Calculated properties

With HSE06-D3(BJ)//r2SCAN+rVV10, we obtain for the etch step (*O)3SiF + HF(g) → (*O)2SiF2 + *OH (HF breaking the Si-O back bond, with a neighbouring group of the surface as the proton's relay) on OH-covered SiO2 (101) surface (α-cristobalite model) with 4.9 (Si-O)3Si-OH groups per nm² (1.63 nm² cell) (remark: r2SCAN+rVV10 missed its lab check on barriers) an energy barrier from the adsorbed state of 1.96 eV, a ΔE_TS (relative to the separated reactants) of 1.34 eV and a reverse barrier of 0.99 eV. With HSE06-D3(BJ)//r2SCAN+rVV10, we obtain for the reaction BCl3 → BCl2* + Cl* (opening one of the surface's Si-Si bonds) on Si(100) (2×1) reconstructed surface with every dimer atom capped by one H (1.18 nm² cell) (remark: r2SCAN+rVV10 missed its lab check on barriers) a reaction barrier from the adsorbed state of 1.83 eV and a saddle-point energy relative to the isolated reactants of 1.48 eV.